GGA-PBE predicts that Ga2AlAs3 in Cm (-1.5% uniaxial strain along [100], other dimensions held) has a me* of 0.04 m₀.
PBE+D3(BJ) gives In2B4N3P3 in Amm2, No. 38 (remark: doubtful) a me* of 0.49 m₀.
revPBE+D3(BJ) gives chalcopyrite ZnSnP2 in I-42d a me* of 0.09 m₀.
LAK predicts that Mg3NiO4 in Pm-3m, No. 221 has a me* of 1.52 m₀.
GGA-PBEsol predicts that KYHf2O6 in Fm-3m, No. 225 has a me* of 0.52 m₀.
DFT-LDA gives ScI3O9 in P63 a me* of 0.57 m₀.
revPBE gives Ge2SSe3 in C2 (remark: doubtful) a me* of 0.46 m₀.
GGA-PBE predicts that GeSc4Te7 in P-3m1, No. 164 has a me* of 0.60 m₀.
GGA-PBEsol gives Ba2TiZrO6 in P4/mmm a me* of 0.59 m₀.
AM05 gives CeOTe in F-43m, No. 216 (remark: doubtful) a me* of 5.30 m₀.
SCAN predicts that Ti3N2O3 in Cmc21 (+2.4% biaxial strain in the (001) plane) (remark: doubtful) has a me* of 1.80 m₀.
AM05 predicts that rock-salt NaBr in Fm-3m, No. 225 (-3.6% biaxial strain parallel to (001), zero out-of-plane strain) has a me* of 0.31 m₀.
GGA-PBEsol gives Zn2As2O7 in C2/m, No. 12 (+2% biaxial strain parallel to (010), zero out-of-plane strain) a me* of 0.26 m₀.
GGA-PBEsol gives CaSrTi2O6 in P4mm, No. 99 (remark: doubtful) a me* of 0.64 m₀.
GGA-PBEsol predicts that sulfohalite (Na6S2O8FCl) has a me* of 0.54 m₀.
PBE+D3(BJ) gives GaBNAs in P-6m2, No. 187 a me* of 0.17 m₀.